1. NaAgZnCdIn2S6 (Pm): DFT-HSE06 (remark: doubtful: it includes the strain energy of another functional's geometry) energy relative to the composition-weighted average of NaAgCd2In2S6 and NaAgZn2In2S6 in their Pm forms 0.342 meV atom⁻¹